Simulation summary

* Sc₂Cd₃O₆ (space group R3m): PBE (remark: doubtful: it includes the strain energy of another functional's geometry) enthalpy of formation -2.07 eV atom⁻¹
* CdPbSSe (space group Pmm2): PET-MAD-S 1.6 (machine-learned potential) enthalpy of formation -0.63 eV atom⁻¹
* CoPtNi2Si4 (space group Pm): LDA enthalpy of formation -0.66 eV atom⁻¹
* InScYN₃ (space group Imm2): rSCAN (remark: doubtful: it includes the strain energy of another functional's geometry) enthalpy of formation -1.35 eV atom⁻¹
* FePd₂Co (space group P2/m): PET-OMat-S (machine-learned potential) enthalpy of formation 0.03 eV atom⁻¹
* ScAlO₃ (space group P3m1): LDA (remark: doubtful: it includes the strain energy of another functional's geometry) enthalpy of formation -3.46 eV atom⁻¹
* WMoTe4 (space group P-6m2): LDA (remark: doubtful: it includes the strain energy of another functional's geometry) enthalpy of formation -0.16 eV atom⁻¹
* Ag2FBr (space group P4/mmm): PET-MAD-S 1.6 (machine-learned potential) enthalpy of formation -0.77 eV atom⁻¹
* Re₂LuSiC (space group Cmcm): SevenNet-l3i5 (machine-learned potential) enthalpy of formation -0.45 eV atom⁻¹
* NiRuSi₄ (space group R-3m): SevenNet-0 (machine-learned potential) enthalpy of formation -0.40 eV atom⁻¹
* VLaSe₂Te₂ (space group P-6m2): LDA (remark: doubtful: it includes the strain energy of another functional's geometry) enthalpy of formation -0.67 eV atom⁻¹
* LiNaTe (space group P4/nmm): PBE+SOC enthalpy of formation -1.00 eV atom⁻¹
* SnHfSi₂O₈ (space group P3): SevenNet-0 (machine-learned potential) enthalpy of formation -2.55 eV atom⁻¹
* CuCa2GaSe4 (space group I-42m): PBE enthalpy of formation -1.04 eV atom⁻¹
* In₂Sc₂YN₅ (space group Cmcm): SevenNet-l3i5 (machine-learned potential) enthalpy of formation -0.96 eV atom⁻¹
* NaMgSb (space group P4/nmm): WC enthalpy of formation -0.53 eV atom⁻¹